According to ωB97X-D3(BJ), gaseous LaCl2(OtBu)⁻ (doublet, anion of: (tert-butoxo)dichlorolanthanum) has a central atom–ligand distance d(La–Cl) of 2.690 Å, a distance between La and O of 2.181 Å, a bond angle ∠(Cl–La–Cl) of 115 deg, a minimum Cl-La-O angle of 109 deg and a max. bond angle Cl-La-O of 110 deg.
According to r²SCAN, substitutional In on the Ge site at the 30° Shockley partial dislocation in cubic Ge (space group Fd-3m, #227) (Burgers vector 1/6⟨112⟩, line along ⟨110⟩, glide plane (111), core structure: glide set, with its core atoms paired along the line, one defect per 16.1 Å of line) has a nearest-neighbour distance of In in the bulk, charge state -1 of 2.56 Å and a q_Löwdin(In), bulk, defect charge -1 of 0.05 e.
According to r²SCAN, bismuth replacing silicon in hexagonal Ti3SiC2 (space group P63/mmc, #194) (remark: not checked against measurements) has a solution energy of Bi relative to bulk Bi and bulk Si of 1.25 eV.
According to RPBE on r2SCAN geometries, germanium replacing molybdenum in hexagonal MoC (space group P-6m2, #187) (remark: not checked against measurements) has a solution energy of Ge relative to bulk Ge and bulk Mo of 4.95 eV.
According to PBEsol ΔSCF on r2SCAN+rVV10 geometries, a surface Ga atom (bonded to 3 O, and to Cl of the adsorbate; level with the adsorbate-free surface's top heavy atom) beside reacted BCl3 (split into BCl2 (on Ga and O) and Cl (on Ga)) on bare β-Ga2O3(010) (coverage 0.73 per nm²) (remark: its lab check passed, but had no case like this; the surface is metastable, as it has a lower form; other products may be lower) has an E_B(Ga 2p3/2) − E_B(substrate Ga 2p3/2) of 1.05 eV.
According to r²SCAN, manganese hopping between interstitial positions in cubic ZrC (space group Fm-3m, #225) has a Bader charge of Mn in the lowest-energy configuration of 0.67 e, a m_Mn, lowest-energy state of 2.46 Bohr magnetons, a ΔV_rel (ground state) of 18.1 Å3, a shortest Mn–C interatomic distance in the most stable configuration of 1.97 Å and a shortest Mn–Zr interatomic distance in the most stable configuration of 2.38 Å.
At the HSE06 ΔSCF on r2SCAN+rVV10 geometries level, a surface Zn atom (bonded to 3 O and 2 F; 1.4 Å below the adsorbate-free surface's top heavy atom) beside intact adsorbed iPrOH on fluorinated hexagonal (wurtzite) ZnO(10-10) with a surface F density of 11.9 nm⁻² (adsorbed at a surface density of 0.75 × 10¹⁴ per cm²) (remark: its lab check passed, but had no case like this; the surface is metastable, as it has a lower form; its calibration, in a metal, may not carry over; a bond of the surface opens) shows a Zn 2p3/2 binding energy (referenced to the vacuum level of the adsorbate-free surface, calibrated to one measured line) of 1028.29 eV.
At the r2SCAN+rVV10 on rev-vdW-DF2 geometries level, an ordered monolayer of the alcohol C18H38O (R-OH → RO* + H*, R = octadecyl, H* on a surface anion) on (001) face of bare monoclinic ZrO2 (Γ = 2.48 molecules nm⁻², 2/cell) (remark: not checked against measurements; the surface may rebuild to a lower form) shows a monolayer formation energy per molecule from the uncoated substrate and the vapor (negative values favorable) of -3.63 eV.
At the TASK level, an Al vacancy near the interface of pseudomorphic Al0.5Ga0.5N on GaN(0001) (1.0 Å deep in Al0.5Ga0.5N, from interface 2 (N-polar (000-1) GaN against Al0.5Ga0.5N), 4-fold N coordinated) (remark: one site in one model; the defect moves or rebonds away from this site; a broken-symmetry spin state; the same calculation in HSE06 missed its lab check) shows a spacing of the (q/q−1) and (q+1/q) charge transition levels, U_eff = ε(q/q−1) − ε(q+1/q), at q = +1 of 0.26 eV.
At the HSE level, an In atom (bonded to 6 O at 2.09 to 2.21 Å; 3.2 Å from the defect's centre; 2.2 Å into the amorphous In2O3 from the interface) at an In vacancy with added 3 H (charge +2; 3.5 Å into the amorphous In2O3 from the interface) in a stack of amorphous HfO2 film on amorphous In2O3 (remark: one small model of the interface; includes a wider rearrangement of the stack) shows a ground-state intrinsic atomic orbital (IAO) charge on the indium atom of 1.22 e.
At the r2SCAN+rVV10 level, a bilayer of boron phosphide on MoSSe (S-Mo-Se from the bottom) with its upper layer shifted 5/6 of the cell's long diagonal from AbA Ac stacking (sites lettered from the bottom, anions in capitals, strained to a common lattice, AbA Ba is at 1/3) (remark: not checked against measurements) shows a ΔE relative to AbA Ba stacking of 7.72 meV per unit cell, a vertical distance between the nearest atomic planes of adjacent layers of 3.693 Å and a ΔV (top vacuum − bottom vacuum) of 860.8 mV.
At the PBEsol ΔSCF on r2SCAN+rVV10 geometries level, a C atom (in C8H10O2Ru; bonded to O and Ru; one of 2 alike) of the adsorbed product of the step Ru(dmbd)(CO)3 → Ru(dmbd)(CO)2* + CO (dmbd = 2,3-dimethylbutadiene) on hydroxylated monoclinic HfO2(-111), with 2.3 terminal OH and 2.3 bridging OH per nm² (coverage 0.76 per nm²) (remark: its lab check passed, but had no case like this; the product may have lower forms) shows a C 1s binding energy (referenced to the vacuum level of the adsorbate-free surface, calibrated to one measured line) of 291.81 eV.
According to HISS, H_i near the interfaces of ZrO2 with a SiO2 interlayer on Si(001) (interface 3 (2nd SiO2/ZrO2) + 1.0 Å into a-ZrO2, 1 O bonds at charge +1, 2 Zr bonds at charge -1) (remark: one site in one model; one charge is only metastable; the H stays a proton, with its electrons on the stack's own atoms; the same calculation in HSE06 missed its lab check) has a Fermi energy relative to the Si VBM at which charge states +1 and 0 are equally stable of 2.00 eV.
According to HSE, Zr on La's site next to a vacancy of O in hexagonal La2O3 (space group P-3m1) (in its lowest form at each charge) (remark: not checked against measurements) has a formation enthalpy change ΔH_f of the defect (q = +1, E_F = E_VBM) at -1.5% hydrostatic volumetric strain of -37 meV, a formation enthalpy change ΔH_f of the defect (q = +1, E_F = E_VBM) at +1.5% hydrostatic volumetric strain of 20 meV, a strain-induced shift in formation energy under -2% in-plane biaxial strain on (001), q = +1, E_F = E_VBM of -131 meV, a strain-induced shift in formation energy under +2% in-plane biaxial strain on (001), q = +1, E_F = E_VBM of 167 meV, a formation enthalpy change of the defect in charge state +1 with uniaxial loading along [100] to -1% strain, preferred orientation, Fermi energy at the valence-band edge of -18 meV and a formation enthalpy change of the defect in charge state +1 with uniaxial loading along [100] to +1% strain, preferred orientation, Fermi energy at the valence-band edge of 3 meV.
According to ωB97X-D3(BJ), gaseous BCl2(hmds)⁻ (doublet, anion of: (bis(trimethylsilyl)amino)dichloroborane) (remark: the ion is at best metastable) has a Hirshfeld spin population on the bis(trimethylsilyl)amido ligand of 0.24.
According to r2SCAN on HSE06 geometries, Cu on B's site in BN (space group F-43m) (charge -1, spin 1/2, about Cs symmetry, nucleus: N with 3 B at 1.49 to 1.51 Å and 1 Cu at 1.81 Å, 1.81 Å from the atom with the most spin, mean of 2 alike) (remark: in a test radical the isotropic part was over 25% off the all-electron value) has an a_iso(¹⁴N) of 7.28 MHz and a ¹⁴N anisotropic hyperfine constant b (A∥ = a + 2b) of 5.60 MHz.
At the RPBE//rev-vdW-DF2 level, SiHOC(CF3)(CHC(CF3)(O))(a) → SiOC(CF3)(CHC(CF3)(O))(a) + H(a) on rhodium(100) (remark: not checked against measurements) shows a reaction energy with each species adsorbed separately of -0.58 eV.
According to HSE06 on r2SCAN+rVV10 geometries, La-substituted Pbca HfO2 (antipolar orthorhombic), La/(all cations) = 6.25%, compensating O vacancy site fraction = 1.56% (epitaxial constraint: polar phase (001), biaxial strain +2%, orientation of lowest energy for this phase, 1 SQS, Hf30La2O63) (remark: not checked against measurements) has a relative energy with respect to the ferroelectric Pca2_1 film of -7.8 meV per formula unit.
At the rev-vdW-DF2 level, SiH4* → SiH3* + H* on the Si-terminated NiSi2(111) surface with 5.2 CH2CHCH2/nm² preadsorbed (1.15 nm² surface supercell) (remark: this method missed its lab check on clean surfaces' barriers; the layer has a lower arrangement that the search missed; the surface itself rearranges; the search may have missed a lower arrangement of the layer) shows a saddle-point energy with respect to the gaseous reactant of 1.17 eV.
At the r2SCAN-D4//ωB97X-D3(BJ) level, the product complex of the gas-phase protolysis Ru(acac)2(CO)2 + HI → Ru(acac)I(CO)2 + Hacac (singlet; Hacac: acetylacetone (enol), acac: acetylacetonate) (remark: not checked against measurements) shows a ΔH(298 K) relative to separated reactants of -72.1 kJ mol⁻¹.
According to ωB97M-V//ωB97X-D3(BJ), the reactant complex of the gas-phase oxidative addition Ir(C2H4)(acac) + CH3CH2I → Ir(C2H4)(C2H5)(acac)I (singlet; acac: acetylacetonate) (remark: not checked against measurements) has a ΔH(298 K) relative to separated reactants of -133.5 kJ mol⁻¹.
According to one-shot HSE06 on r2SCAN+rVV10 orbitals and geometries, a slab model of the orthorhombic Pca21 Hf0.5Zr0.5O2 (001) surface (free-standing, 8 cation layers) ([001] polar axis, Hf and Zr on alternating atomic planes, adsorption of 2 H2O per face plus transfer of 1 H⁺ from the positive to the negative face in each 26 Å² cell) (remark: not checked against measurements; rough, as the bare film leaves this phase) has a ΔE_ads per cell for H2O on the clean film (negative for exothermic adsorption) of -4.531 eV.
According to HSE06 on r2SCAN geometries, cubic ZnS (F-43m) with Br on 3.12% of the S sites (8.0×10²⁰ cm⁻³) (periodic array of neutral dopants, at the undoped r2SCAN lattice, no spin-orbit coupling) (remark: this method missed its lab check) has a calculated E_g(charged) − E_g(neutral) for the undoped host with as many extra electrons in jellium of -0.094 eV.
At the r2SCAN+rVV10 level, the reaction As4(g) → As4* (adsorption of a growth species) on clean (110) AlAs (1.36 nm² surface cell) (remark: not checked against measurements) shows an adsorption energy (negative if bound) of -0.86 eV.
At the RPBE//rev-vdW-DF2 level, the reaction Hf(NH3)Cp2* → HfCp2* + NH3* on Hf/N-terminated HfN(100) (remark: the saddle has no imaginary mode on a rigid slab) shows an activation barrier relative to the adsorbed reactant of 0.31 eV.
According to r²SCAN, an O atom (bonded to 1 In and 2 Ga; 3.02 Å from the defect) at an O vacancy (charge 0; the missing O was bonded to 2 Ga and 1 Zn; nearest metals Ga at 1.5 Å, Ga at 1.7 Å, Zn at 2.0 Å, Zn at 3.5 Å and Ga at 3.6 Å) in amorphous In-Ga-Zn oxide (In:Ga:Zn = 1:1:2) (remark: not checked against measurements; a learned potential made the glass; with the core hole its sign may differ) has an initial-state ΔBE(O 1s) vs. the O mean in the defect-free film of 0.31 eV and an initial-state O 1s core-level shift (CLS) from the same atom's binding energy in the pristine structure of -0.15 eV.
At the r²SCAN level, a free-standing 1.93 nm thick (0001) film of Al3Ir (space group P63/mmc) (15 atomic layers, both faces Al-terminated and cut 1.32 Å above the next Al/Ir layer) (remark: magnetic here, unlike the bulk, perhaps spuriously) shows a maximum magnetic moment per atomic site of 0.12 Bohr magnetons, an algebraically smallest magnetic moment on any atom (largest moment defined as positive) of 0.00 Bohr magnetons and a signed sum of atomic magnetic moments in the 20-atom cell of 0.52 Bohr magnetons.
At the PBE0-D3(BJ)//ωB97X-D3(BJ) level, the gas-phase oxidative addition IrH(PF3)3 + Si2H6 → IrH(SiH3)2(PF3)3 (remark: the same calculation in ωB97M-V missed its lab check on activation energies) shows an activation enthalpy at 298 K relative to the separated reactants on the singlet surface of -11.2 kJ mol⁻¹.
According to rev-vdW-DF2, CH2OH(ads) on CO-precovered Ir(211) with a CO areal density of 9.1 × 10^14 cm⁻² (1.09 nm² surface supercell) (remark: this method missed its lab check on clean surfaces; the layer rearranges into a higher form than its reference, and a lower one may exist) has a formation energy relative to CH4(g), H2O(g) and H2(g) of 1.29 eV.
At the HSE06 on r2SCAN geometries level, a Ga atom (bonded to 5 O; 2.08 Å from the defect) at an O vacancy (charge 0; the missing O was bonded to 2 In and 2 Ga; nearest metals In at 1.8 Å, Ga at 2.1 Å, Ga at 2.1 Å, In at 2.6 Å and Ga at 3.3 Å) in amorphous In-Ga-O with In:Ga = 1:2 (remark: such values missed their lab check; a learned potential made the glass) shows a quadrupole interaction constant C_Q of the ⁷¹Ga nucleus of 31.0 MHz.
According to rev-vdW-DF2, the reaction CH3NCCH* → CH2NCCH* + H* on Al/Cu-terminated θ-CuAl2(101) (remark: this method missed its lab check) has an activation barrier relative to the adsorbed reactant of 1.20 eV.
According to r2SCAN ΔSCF on r2SCAN+rVV10 geometries, a C atom (in C2H3O2; bonded to 2 O and C) of reacted acetic acid (split into C2H3O2 (on Y) and H (on O)) on fluorinated bixbyite Y2O3(111) slab with 3.1 bridge-site F atoms per nm² of surface (adsorbed at a surface density of 0.52 × 10¹⁴ per cm²) (remark: not checked against measurements; other products may be lower; less sure, as electrons probably drifted into a level that the hole pulls down) has a C 1s core-level shift (CLS) from the line of C with bonds to 2 O and to C in gas-phase AcOH of -1.76 eV and a ΔBE_final-state(C 1s) vs. C bonded to 2 O and C in AcOH(g) of -1.81 eV.